[HISS] U2N2Te [I4/mmm], (101) surface, 7.3 Å film: max. atomic spin moment ms = 1.628 μB
[r²SCAN] Ti5Mo [P-1], (001) surface, 6.6 Å film: calculated E_gap = 0.00 eV
[GGA-PBEsol] CrRh2 [I4_1/amd]: atomic volume = 13.0 A^3/atom
[r2SCAN+rVV10] BaOsCoO6 [P312], point defect Co_i[0], 27-atom supercell, referenced to the pure elements: E_form = -0.91 eV
[TASK] Mg3S2Se (010) surface [Immm], 7.9 Å thick: calculated E_gap = 4.25 eV
[GGA-PBEsol] Au8CuIn2 [Immm]: frequency of the lowest Γ-point optical mode (negative values denote imaginary frequencies) = 36.37 cm^-1
[r2SCAN+SOC] Nb7Mo [P4/mmm], neutral Mo-on-Nb antisite (site 2 of 4), 32-atom cell: DOS within ~0.4 eV of EF = 1.195 states/eV per atom
[LDA] Na2LaTlI6 [R3], point defect La_Na[0] (site 2 of 2), 30-atom supercell, referenced to the pure elements (remark: doubtful: it includes the strain energy of another functional's geometry): E_form = 0.92 eV